1. MoP (molybdenum phosphide) [No. 187], vacancy-mediated migration of Au, substitutional on the Mo site, paired with a Mo vacancy, chemical potentials limited by the elemental phases or spontaneous vacancy formation, competing compounds neglected: optB86b-vdW on r2SCAN geometries (remark: the same calculation in r2SCAN missed its lab check; a structure wasn't relaxed in its final electronic state; a saddle isn't fully relaxed; diffusion in real samples may be far faster) activation energy for diffusion including vacancy formation in the molybdenum-rich limit 5.82 eV, activation energy for diffusion including vacancy formation in the phosphorus-rich limit 4.45 eV
2. Al7BN8 [No. 8], Cr substitutional on B, chemically ordered alloy: DD-RSH-CAM nearest-neighbour Cr–N distance, charge state -2 2.19 Å, Cr off-site displacement, q = -2 0.08 Å, nearest-neighbour Cr–N distance, charge state -3 2.06 Å, Cr off-site displacement, q = -3 0.14 Å